Q: What does r²SCAN give for gamma-lithium beryllium silicate?
A: The elastic stiffness constant C11 is 196 GPa, the elastic stiffness constant C12 is 47.9 GPa, the elastic stiffness constant C13 is 82.0 GPa, the elastic stiffness constant C22 is 202 GPa, the elastic stiffness constant C23 is 87.5 GPa and the elastic stiffness constant C33 is 214 GPa.

Task: estimate the HSE result for CoSSn [P21/c].
Answer: calculated direct band gap 0.73 eV, bandgap calculated with spin–orbit coupling (SOC) 0.42 eV and calculated spin-orbit-corrected direct band-gap energy 0.73 eV

Task: estimate the r²SCAN result for enargite-type copper selenophosphate.
Answer: electron effective mass 0.13 m0

Q: What does r²SCAN give for Cs2O6PtSe2 [C2/m]?
A: The electron mass parallel to the c-axis is 0.53 m0, the electron mass parallel to the b-axis is 1.3 m0 and the electron effective mass perpendicular to the bc plane is 13 m0.

Q: What does r²SCAN+rVV10 give for Se2Ta3 [Aem2]?
A: The hole mass parallel to the c-axis is 0.41 m0, the a-axis hole effective mass is 0.99 m0 and the hole eff. mass (b direction) is 2.3 m0.

Q: What does r²SCAN give for Pd6TaV [P4/mmm]?
A: The Ta 5d projected DOS at the Fermi level (states/eV per Ta atom) is 0.51, the V 3d projected DOS at the Fermi level (states/eV per V atom) is 1.02 and the Pd 4d projected DOS at the Fermi level (states/eV per Pd atom) is 0.11.

Q: What does r²SCAN give for the 119Sn Mössbauer parameters of CrSe4Sn2 [Pbam]?
A: The Sn IS vs. CaSnO3 or SnO2 is 3.11 mm/s, the tin quadrupole splitting Δ is 0.56 mm/s, the principal EFG component Vzz at the Sn site is -6.71 ×10²¹ V/m² and the electric field gradient asymmetry η at the tin nucleus is 0.17.

Task: estimate the r²SCAN result for Se4ZnZr2 [Fd-3m].
Answer: volume per atom 23.7 Å³ per atom